Simulation summary

| formula | space group | case | theory | remark | result | observed |
|---|---|---|---|---|---|---|
| Ni adsorbed on free-standing monolayer 1T-PtSe2 | - | - | dielectric-dependent range-separated hybrid r2SCAN | such values missed their lab check | transition level ε(2+/+) measured from the VBM -0.18 eV; transition level ε(2+/+) measured down from the CBM 2.66 eV; (+2/+1) charge transition level relative to the vacuum level -6.62 eV; transition level ε(+/0) measured from the VBM 1.12 eV; transition level ε(+/0) measured down from the CBM 1.36 eV; (+1/0) charge transition level relative to the vacuum level -5.33 eV | - |
| cubic diamond (C) | - | substitutional Ni atom (Ni_C), net spin moment: 1 μB for charge +1, 2 μB for charge 0 | r²SCAN | the spin is unsure; this method missed its lab check | transition level ε(+/0) measured from the VBM 1.11 eV; transition level ε(+/0) measured down from the CBM 3.25 eV | - |
| zircon (ZrSiO4) | - | Br substitutional on O (Br_O) | r2SCAN with HSE06 band edges | the host's gap may be too narrow; the carriers probably lie mostly on the host's atoms; this method missed its lab check | transition level ε(+/-) measured from the VBM 4.86 eV; transition level ε(+/-) measured down from the CBM 1.59 eV | - |
| As2Se3 | C2/m | C on Se's site, on the 4i site with 3 As neighbours at a mean 2.64 Å | r2SCAN+rVV10 with HSE06 band edges | this method missed its lab check | transition level ε(0/2-) measured from the VBM 0.27 eV; transition level ε(0/2-) measured down from the CBM 0.79 eV; transition level ε(2-/4-) measured from the VBM 0.61 eV; transition level ε(2-/4-) measured down from the CBM 0.45 eV | - |
| quartz (SiO2) | P3221 | Ag interstitial defect (Ag_i), global-minimum configuration found for each charge state | r²SCAN | one charge would lose its carrier to a band; not checked against measurements | transition level ε(2+/+) measured from the VBM -0.39 eV; pressure coefficient of ε(+2/+1) − EV 59 meV/GPa; rate of change with pressure of EC − ET for the (+2/+1) level 34 meV/GPa | - |
| GaN | - | Si substitutional on N (Si_N), global-minimum configuration found for each charge state | r²SCAN | not checked against measurements | transition level ε(0/-) measured from the VBM 1.34 eV; pressure coefficient of ε(0/-1) − EV 8 meV/GPa; rate of change with pressure of EC − ET for the (0/-1) level 28 meV/GPa | GaN (wurtzite, P63mc): defect level above the valence band = 0.19 eV (for Si, deep acceptor, N site) |
| HfZrO4 | P21 | P interstitial defect (P_i), ordered alloy | HSE06 | a lower state may be missing; the host's gap may be too narrow; this method missed its lab check | transition level ε(3+/+) measured from the VBM 3.44 eV; transition level ε(3+/+) measured down from the CBM 2.30 eV; transition level ε(+/-) measured from the VBM 3.82 eV; transition level ε(+/-) measured down from the CBM 1.93 eV | - |
| Co adatom on free-standing monolayer black phosphorus | - | - | dielectric-dependent range-separated hybrid r2SCAN | the same atoms are lower as another defect; such values missed their lab check | transition level ε(+/0) measured from the VBM 1.05 eV; transition level ε(+/0) measured down from the CBM 1.10 eV; (+1/0) charge transition level relative to the vacuum level -4.71 eV; transition level ε(0/-) measured from the VBM 1.85 eV; transition level ε(0/-) measured down from the CBM 0.30 eV; (0/-1) charge transition level relative to the vacuum level -3.91 eV | - |
| β-SiC | - | Cr interstitial defect (Cr_i) | r2SCAN with HSE06 band edges | a lower state may be missing; less sure for a partly filled d or f shell | transition level ε(2+/+) measured from the VBM 0.86 eV; transition level ε(2+/+) measured down from the CBM 1.37 eV | - |
| N on O's site in amorphous InGaZnO4 (cooled at 3 K/ps) | - | at an O site originally bonded to Ga at 1.87 Å, Zn at 2.06 Å, In at 2.12 Å | HSE06 | a learned potential made the glass; not checked against measurements, and a related check on crystals missed; one site in one model | transition level ε(+/-) measured from the VBM 1.42 eV | - |
| AlN | - | N-on-Al antisite (N_Al), global-minimum configuration found for each charge state | r²SCAN | not checked against measurements | transition level ε(2+/+) measured from the VBM 0.59 eV; pressure coefficient of ε(+2/+1) − EV 22 meV/GPa; rate of change with pressure of EC − ET for the (+2/+1) level 20 meV/GPa | - |
| α-Al2O3 | - | C interstitial defect (C_i), N↑ − N↓ equivalent to 0 μB at q = +4 and 1 μB at q = +3, higher-lying local minimum at q = +4 | DD-r2SCAN | the same atoms are lower as another defect; an unsure charge correction | transition level ε(4+/3+) measured from the VBM 2.84 eV; transition level ε(4+/3+) measured down from the CBM 7.31 eV | - |
| baddeleyite-type HfO2 | - | Ru interstitial defect (Ru_i), net spin moment: 2 μB for charge +2, 1 μB for charge +1 | HISS | the spin is unsure; this method missed its lab check | transition level ε(2+/+) measured from the VBM 3.33 eV; transition level ε(2+/+) measured down from the CBM 3.25 eV | - |
| zinc-blende GaAs | F-43m | interstitial Al | DD-RSH-CAM | a charge may not be stable; a lower state may be missing; the guest may have taken a host atom's site; spin-orbit coupling matters here, and is left out; this method missed its lab check | transition level ε(3+/+) measured from the VBM 0.25 eV; transition level ε(3+/+) measured down from the CBM 1.32 eV | - |
| Al7BN8 | Cm | Cl interstitial defect (Cl_i), ordered alloy | r2SCAN with HSE06 band edges | a lower state may be missing; an unsure finite-size correction; the host's gap may be too narrow; the guest may have taken a host atom's site | transition level ε(3+/2+) measured from the VBM 0.68 eV; transition level ε(3+/2+) measured down from the CBM 4.40 eV | - |
| α-Ga2O3 | R-3c | Mn substitutional on Ga (Mn_Ga) | r2SCAN with HSE06 band edges | not converged with the cell's size; less sure for a partly filled d or f shell; the carriers may be the host's own; a charge may not be stable; the host's gap may be too narrow; this method missed its lab check | transition level ε(2+/+) measured from the VBM 0.41 eV; transition level ε(2+/+) measured down from the CBM 4.23 eV | - |
| sinoite (Si2N2O) | - | Ni substitutional on Si (Ni_Si), global-minimum configuration found for each charge state | HSE06 | the spin is unsure; not checked against measurements | transition level ε(0/-) measured from the VBM 1.09 eV; pressure coefficient of ε(0/-1) − EV 13 meV/GPa; rate of change with pressure of EC − ET for the (0/-1) level 45 meV/GPa | - |
| GeAsSe | Pnna | N interstitial defect (N_i) | DD-RSH-CAM | a lower state may be missing; this method missed its lab check | transition level ε(+/0) measured from the VBM 0.74 eV; transition level ε(+/0) measured down from the CBM 1.74 eV; transition level ε(0/-) measured from the VBM 1.66 eV; transition level ε(0/-) measured down from the CBM 0.82 eV | - |
| Pb2ZrTiO6 | R3m | As interstitial defect (As_i) | HSE06 | a lower state may be missing; an unsure finite-size correction; the host's gap is unsure; this method missed its lab check | transition level ε(5+/3+) measured from the VBM 1.87 eV; transition level ε(5+/3+) measured down from the CBM 2.06 eV | - |
| cobalt interstitial in hydrogenated SiCN glass, 39 at.% hydrogen | - | averaged over the lowest-energy site in each cell | PBEsol on r2SCAN geometries | not checked against measurements; the glass is a bond-switching model; this method may prefer other sites | transition level ε(+/0) measured from the VBM 1.35 eV; transition level ε(0/-) measured from the VBM 1.84 eV | - |
| zincite (ZnO) | - | K-on-Zn substitution | r2SCAN with HSE06 band edges + a polaron self-interaction correction | may be too deep; the host's gap may be too narrow; this method missed its lab check | transition level ε(0/-) measured from the VBM 0.58 eV; transition level ε(0/-) measured down from the CBM 1.97 eV | - |
| vacancy of N in free-standing monolayer ZrNCl (β) | - | - | dielectric-dependent range-separated hybrid r2SCAN | a shallow level, mostly set by the cell's size; depends on the cell's size; such values missed their lab check | transition level ε(+/0) measured from the VBM 3.09 eV; transition level ε(+/0) measured down from the CBM 0.79 eV; (+1/0) charge transition level relative to the vacuum level -4.88 eV | - |
| AlSb | - | B substitutional on Sb (B_Sb) | HSE06 + a hydrogenic model with r2SCAN's band mass | spin-orbit coupling matters here, and is left out | transition level ε(0/-) measured from the VBM 0.06 eV; transition level ε(0/-) measured down from the CBM 1.70 eV; transition level ε(-/2-) measured from the VBM 0.22 eV; transition level ε(-/2-) measured down from the CBM 1.54 eV | - |
| rhombohedral Bi2Te3 | R-3m | C on Bi's site | G0W0 from r2SCAN + r2SCAN+rVV10 relaxation energies | spin-orbit coupling matters here, and is left out; not converged with the cell's size; not checked against measurements | transition level ε(0/-) measured from the VBM 0.62 eV | - |